formula & symmetry & system & theory & result \\
\hline
quartz (SiO2) & P3_221, No. 154 & B–vacancy complex (B_Si–V_O), C1-symmetric defect with net charge 0 & PBEsol at r2SCAN's lattice & mean distance from B to 3 O neighbours (for the defect's B) 1.371 Å \\
MgO & Fm-3m & B on Mg's site next to F on O's site, charge +1, Cs symmetry & RPBE at r2SCAN's lattice & mean distance from B to 3 O neighbours (for the defect's B) 1.542 Å; bond length F-Mg (the shortest at the defect) 2.020 Å \\
monoclinic HfO2 & P21/c & B on Hf's site, charge -1, C1 symmetry & PBEsol at r2SCAN's lattice & mean distance from B to 3 O neighbours (for the defect's B) 1.387 Å \\
zircon-type HfSiO4 & - & B–F complex (B_Si–F_O), Cs geometry, charge q = 0 & PBEsol at r2SCAN's lattice & mean distance from B to 3 O neighbours (for the defect's B) 1.400 Å; bond length F-Hf (the shortest at the defect) 2.087 Å \\